Computed values

In3WN5 (P21) was studied in DFT-r2SCAN, where its calculated minimum direct band gap equals 1.59 eV.
InAuZn2O4 (R-3m, No. 166) was studied in DFT-r2SCAN, where its calculated density equals 7.96 g/cc, its ΔE vs. competing phases equals 7 meV/atom and its cohesive energy per atom equals 3.93 eV per atom.
Within G0W0@r²SCAN, VO (Pmmn) (start: r²SCAN) is found to have a G0W0 quasiparticle band gap (r2SCAN starting point) of 2.34 eV, a spin-conserving E_g^dir (G0W0/r²SCAN) of 2.68 eV, a CBM exchange splitting ΔE_ex (G₀W₀/r²SCAN) of 0.00 eV and a VBM spin splitting from G0W0 with an r2SCAN starting point of 0.00 eV.
Within r²SCAN+rVV10, Zn3O5C (Pmn2_1, No. 31) is found to have a calculated density of 4.55 g/cc, a ΔE vs. competing phases of 111 meV/atom and a cohesive energy per atom of 4.53 eV per atom.
In4As2Se3 (Imm2, No. 44) was studied in r²SCAN+rVV10, where its average volume per atom equals 29.1 Å³ per atom.
PdAsS (P2_13, No. 198) was studied in DFT-r2SCAN, where its formation energy from the elements equals -0.41 eV per atom.
A (01-12) slab of Be2NH (R-3m, No. 166) was studied in DFT-r2SCAN, where its ionization energy equals 5.59 eV.
Within r²SCAN+U, iron(III) fluoride (C2, No. 5) is found to have a max. atomic moment of 4.06 Bohr magnetons, a μ_0M of 0.00 T and an energy by which FM order is favored over the best competing order of -123 meV per magnetic atom. In the lab, FeF3 (R-3c) shows a saturation magnetisation of 0.004 T (300 K). In the lab, FeF3 (pyrochlore, Fd-3m) shows an ordered moment of 3.32 μB (for Fe, neutron diffraction).
Within DFT-r2SCAN, Al9Ga6PtSc16 (Fm-3m, No. 225) is found to have a modulus of rigidity of 36 GPa and a tensile modulus of 95 GPa.
Within r²SCAN+rVV10, BSF (Pca2_1, No. 29) (no spin) is found to have a formation energy from the elements of -1.58 eV per atom.
Zn2S3 (Pmn2_1, No. 31) was studied in r²SCAN+rVV10, where its average volume per atom equals 20.1 Å³ per atom.
BePt4Pd6Co4 (I4/mmm, No. 139) (double counting: fixed, bands: r2scan, kelvin: 600) was studied in r²SCAN+DMFT at 600 K with a fixed double counting, paramagnetic, where its maximum DMFT instantaneous local moment √⟨m_z²⟩ equals 1.68 Bohr magnetons.
InAg3GeO5 (P-1, No. 2) was studied in DFT-r2SCAN, where its average volume per atom equals 13.6 Å³ per atom.
Within r²SCAN+rVV10, VLaP2 (Pcca, No. 54) is found to have a max. atomic moment of 1.09 Bohr magnetons, a μ_0M of 0.05 T and an absolute value of the spin polarization at E_F of 0.00 %.
Within diffusion Monte Carlo on cohesion (with LDA's fixed nodes), Na4K2PI3 (P-3m1, No. 164) is found to have a DMC cohesive energy of 2.53 eV per atom.
NbTaAg2Te5 (Cmc2_1, No. 36) was studied in r²SCAN+rVV10 (remark: the magnetic order is undecided), where its net magnetic moment μ equals 0.03 μB per atom.
Ga5Si (P4/mmm) was studied in DFT-r2SCAN, where its net magnetic moment μ equals 0.00 μB per atom.
MgMn8V3W4O24 (R3) was studied in r²SCAN+U, where its calculated density equals 6.52 g/cc and its ΔE vs. competing phases equals 52 meV/atom.
MnCaGe (Pnma, No. 62) was studied in DFT-r2SCAN, where its net magnetic moment μ equals 0.00 μB per atom.
BaIrP2O8 (C2/m, No. 12) was studied in r²SCAN+rVV10, where its formation energy from the elements equals -2.29 eV per atom.
MnFeGa2Rh4O12 (P-6m2) was studied in DFT-HSE06, where its calculated E_g equals 1.25 eV.
Within DFT-r2SCAN, CoYGe (Pnma, No. 62) is found to have a max. atomic moment of 1.35 Bohr magnetons, a μ_0M of 0.00 T, an absolute value of the spin polarization at E_F of 0.00 % and an energy by which FM order is favored over the best competing order of -66 meV per magnetic atom.
RhMgLiH6 (F-43m, No. 216) was studied in DFT-r2SCAN, where its energy cost of H2 loss equals 0.63 eV per molecule and its weight fraction released as H2 in the first step equals 1.44 %.
Within r²SCAN+rVV10, Pd5Te4 (P3, No. 143) is found to have a formation energy from the elements of -0.34 eV per atom.